(001)-oriented PdNi$_{2}$Sn$_{4}$ surface (space group C2/m, monoclinic), slab thickness = 10.1 Å by LDA -> WF 4.34 eV
Au$_{3}$Cu, (0001) slab, thickness ≈ 12 Å, indexed as {0001} in the underlying hexagonal cell, Pd substituted for the outermost Au by vdW-DF-cx -> WF 5.19 eV
Nb3AsP2 (space group Fdd2), (100) surface, 4.8 Å film by PBEsol -> WF 4.61 eV
(100)-oriented ordered Zr$_{0.75}$Ti$_{0.25}$N surface (space group I4/mmm, tetragonal), slab thickness = 11.2 Å by HSE06 -> WF 2.17 eV
(110)-oriented Ca$_{2}$YAg surface (space group P4mm, tetragonal), slab thickness = 12.9 Å by HSE06 -> WF 2.96 eV
LaSnO, (100) slab, roughly 10 angstroms thick, using the ordered phase's crystallographic axes by PBEsol+U -> WF 2.83 eV
(100)-oriented CsCuBr$_{3}$ surface (space group I4/mmm, tetragonal), slab thickness = 11.0 Å by r2SCAN (remark: doubtful) -> WF 5.99 eV
(100)-oriented Ru$_{5}$Ir$_{4}$ surface (space group I4/mmm, tetragonal), slab thickness = 12.1 Å by r2SCAN -> WF 4.46 eV
TaRuRhGe, (100) film, about 8 Å thick, with Co for the outermost Rh by PBEsol -> WF 4.59 eV
(110)-oriented Rh$_{4}$PtAl$_{5}$ surface (space group P4/mmm, tetragonal), slab thickness = 4.2 Å by r2SCAN -> WF 4.87 eV
Au$_{2}$Ag$_{3}$, (0001) slab, ~12 Å slab cut parallel to {111} of the cubic parent structure, with Pd occupying the outermost Ag sites by r2SCAN -> WF 5.19 eV
ZrSnTe$_{4}$, atomically thin sheet by MS-B86bl -> WF 5.25 eV
(010)-oriented SrLa$_{5}$Au$_{6}$ surface (space group Cmmm, orthorhombic), slab thickness = 7.9 Å by HSE06 -> WF 2.83 eV
(001)-oriented Ni$_{4}$Al surface (space group Imma, orthorhombic), slab thickness = 5.9 Å by PBEsol -> WF 4.47 eV
Hf$_{2}$VS$_{4}$Te$_{2}$, neutral vacancy on the sulfur sublattice (next to 1 Hf and 2 V) in a sheet, 27-site supercell by r2SCAN -> WF 5.34 eV
(11$\bar{2}$0)-oriented Ni$_{2}$Ga$_{2}$Al surface (space group P$\bar{3}$m1, trigonal), slab thickness = 4.0 Å by TASK -> WF 4.48 eV